triclinic C₆H₁₂Li₂O₁₂S₂ [P1̄], electrons in the conduction band; r2SCAN with spin–orbit coupling (remark: The electrons are so heavy that they may hop rather than move in bands, which the calculation assumes); thermoelectric power at 900 K and a carrier density of 1e+18 cm⁻³: -753 uV/K; thermoelectric power at 900 K and a carrier density of 1e+19 cm⁻³: -554 uV/K; thermoelectric power at 900 K and a carrier density of 1e+20 cm⁻³: -355 uV/K; thermoelectric power at 900 K and a carrier density of 1e+21 cm⁻³: -145 uV/K